Calculated properties

r²SCAN shifted to the HSE06 gap + SOC run on tungsten sulfoselenide (WSeS) (P6̄m2, #187) finished: n∞ = 3.41, high-frequency relative permittivity = 11.7, real refractive index (589 nm) = 4.16, long-wavelength birefringence = 0.711, birefringence at 589 nm = 1.395, direct absorption edge (α = 1 μm⁻¹) = 1.74 eV
r²SCAN shifted to the HSE06 gap run on ordered Cs₁.₅Rb₀.₅HgSn (Pm, #6) finished: computed offset of the absorption onset above the band gap = 0.03 eV, direct absorption edge (α = 10 μm⁻¹) = 1.44 eV, α_dir(589 nm) = 48 per μm, photovoltaic efficiency limit of a 0.5 μm film from direct optical transitions = 22.5 %
r2SCAN run on bismuth oxide (Bi₂O₃) (P3̄m1, #164) finished: conduction-band effective mass = 0.31 m₀
HSE06 run on InSnBi (R3m) finished: computed E_gap = 0.00 eV
r2SCAN run on Sr₆N₃HCl₂ (P3̄m1, #164) finished: mh (∥ ab) = 11 m₀
r2SCAN run on HfZrBiAs (P6₃mc, #186) finished: bismuth 6p occupation number per atom = 3.6, occupied Bi 6p band center relative to the Fermi level = -2.93 eV, arsenic 4s occupation number per atom = 1.5, occupied As 4s band center relative to the Fermi level = -12.12 eV, arsenic 4p occupation number per atom = 3.7, occupied As 4p band center relative to the Fermi level = -4.25 eV
r2SCAN run on TiNb₂AlB₈ (P6/mmm, #191) finished: NN B–B separation = 1.75 angstrom, Ti–B nearest-neighbor distance = 2.37 angstrom, Al–B nearest-neighbor distance = 2.38 angstrom, Nb–B nearest-neighbor distance = 2.43 angstrom
r2SCAN run on RhGeS (P21) finished: shear elastic modulus = 87.0 GPa, elastic modulus = 217 GPa, ν = 0.25, ρ = 6.99 g cm⁻³, incompressibility K = 142 GPa, Ranganathan–Ostoja-Starzewski anisotropy index = 0.37
r2SCAN run on W2Rh4Pt3 (C2/m) finished: volume-specific absorption cross-section σ_abs/V of a small sphere in H₂O (400–700 nm) = 8.4 μm²/μm³, volume-specific absorption cross-section σ_abs/V of a small sphere in H₂O (700–1350 nm) = 2.7 μm²/μm³
r2SCAN run on ScBeB₁₄ (Imma, #74) finished: volume = 7.4 Å3/atom
r²SCAN+rVV10 run on BaAu₂SnSeS₃ (P1, #1) finished: electric field gradient Vzz at Se = -27.5 ×10²¹ V/m², EFG asymmetry parameter η at the Se site = 0.76
r²SCAN+rVV10 run on tvalchrelidzeite (Hg₃SbAsS₃) finished: Hg–S nearest-neighbor distance = 2.41 angstrom, Sb–S nearest-neighbor distance = 2.46 angstrom, Hg–As nearest-neighbor distance = 2.49 angstrom
r2SCAN run on La₂RuCu (Fm3̄m, #225), Mössbauer signal from 99Ru nuclei finished: Ru Mössbauer shift δ (w.r.t. Ru metal) = 0.13 mm/s, quadrupole coupling eQV_zz at the Ru site = 0.00 mm/s
r2SCAN run on Ba₂Sc₂O₅ (Ima2, #46) finished: electron density-of-states effective mass = 0.79 m₀, effective DOS Nc (T = 300 K) = 1.8e+19 cm^-3, energy separation to the next conduction band = 0.93 eV, mh = 1.3 m₀, DOS effective mass m*_DOS (holes) = 2.2 m₀, valence-band effective DOS at 300 K = 8.2e+19 cm^-3
r2SCAN run on Y3Zn4Sn4 (Immm) finished: volume = 22.7 Å3/atom
r2SCAN run on Sr₂Ca₃Mg (Cmmm, #65) finished: plasma frequency = 2.65 eV, RMS Fermi velocity = 3.32 ×10⁵ m/s, resistivity–mean free path product (ρλ) = 25.1 ×10⁻¹⁶ Ω m², lowest Drude plasma frequency = 2.60 eV, maximum Drude plasma frequency = 2.72 eV, resistivity–mean free path product along the best axis = 24.2 ×10⁻¹⁶ Ω m²
r2SCAN run on Sc2CoP (Amm2) finished: elastic stiffness C11 = 189 GPa, elastic stiffness C12 = 85.3 GPa, elastic stiffness C13 = 76.3 GPa, elastic stiffness C22 = 164 GPa, elastic stiffness C23 = 47.7 GPa, elastic stiffness C33 = 194 GPa
r2SCAN run on La3AuGa2 (P4/mmm) finished: unscreened free-electron (Drude) plasma energy = 3.61 eV, minimum unscreened plasma energy over polarizations = 3.51 eV, first (lowest) plasmon energy = 12.21 eV, −ε′/ε″ (633 nm) = 0.31, solar absorptance of an opaque sample = 38 %, T_vis of a 10 nm film = 22 %
r²SCAN shifted to the HSE06 gap run on US2O9 (P-1) finished: n (λ = 589 nm, E at 8° to b) = 1.66, n(589 nm) at 36° from c = 1.68, 589 nm refractive index along an indicatrix axis inclined at 46° to a = 1.76
r2SCAN run on La₃PdO (Pnma, #62) finished: oxygen 2p occupation number per atom = 4.8, occupied O 2p band center relative to the Fermi level = -5.04 eV
r2SCAN run on Ca₃Pd₂Cu₇ (R3̄m, #166) finished: volume = 16.3 Å3/atom
HSE06 run on PtBiSb (P2₁3, #198) finished: computed E_gap = 0.00 eV
r2SCAN run on Ti₆C₄P (Cmcm, #63) finished: reflectivity at 450 nm = 47 %, reflectivity at 550 nm = 47 %, reflectivity at 633 nm = 48 %, reflectivity at 650 nm = 48 %
r2SCAN run on Pd₄Ag₃ (I4/mmm, #139) finished: plasma frequency = 5.93 eV, RMS Fermi velocity = 6.34 ×10⁵ m/s, resistivity–mean free path product (ρλ) = 9.63 ×10⁻¹⁶ Ω m², lowest Drude plasma frequency = 5.38 eV, maximum Drude plasma frequency = 6.18 eV, resistivity–mean free path product along the best axis = 8.35 ×10⁻¹⁶ Ω m²